Calculations on mode I cleavage on (110) in TiN (#225) (cleaved between atomic layers 1.50 Å apart, each surface terminated by both Ti and N) with r2SCAN+rVV10 on r2SCAN geometries (remark: not checked against measurements; r2SCAN probably overstates the clean faces' magnetism) yield a relaxed work of separation W_sep in the 1×1 surface cell (both surfaces combined) of 6.59 J/m^2, a sum of the unrelaxed surface energies of the two cleavage faces (γ1 + γ2) of 7.25 J/m^2 and a critical stress σc for rigid cleavage, estimated at the r²SCAN peak-stress opening of 48.9 GPa.